crystal & symmetry & method & result \\
\hline
monoclinic Ta₅NbTe₁₂ & C2/m & r2SCAN+rVV10 & resistivity–mean free path product along the worst axis 94.6 ×10⁻¹⁶ Ω m²; spin polarization of the current -13 % \\
tetragonal PtInSi & P4/nmm & DFT (r2SCAN) & resistivity–mean free path product along the worst axis 20.7 ×10⁻¹⁶ Ω m² \\
orthorhombic IrPt₅ & Cmmm & DFT (r2SCAN) & resistivity–mean free path product along the worst axis 5.70 ×10⁻¹⁶ Ω m² \\
monoclinic CaMg₃Pt₂ & C2/m & DFT (r2SCAN) & resistivity–mean free path product along the worst axis 25.5 ×10⁻¹⁶ Ω m² \\
orthorhombic La₃Cu₆Ga₅ & Immm & DFT (r2SCAN) & resistivity–mean free path product along the worst axis 25.2 ×10⁻¹⁶ Ω m² \\
monoclinic SrAuSi₂ & P2₁/m & DFT (r2SCAN) & resistivity–mean free path product along the worst axis 136 ×10⁻¹⁶ Ω m² \\
ZrV3S6 & P6322 & DFT (r2SCAN) & resistivity–mean free path product along the worst axis 168 ×10⁻¹⁶ Ω m²; spin polarization of the current 100 % \\
tetragonal CrPd₅Se & P4/mmm & DFT (r2SCAN) & resistivity–mean free path product along the worst axis 15.6 ×10⁻¹⁶ Ω m² \\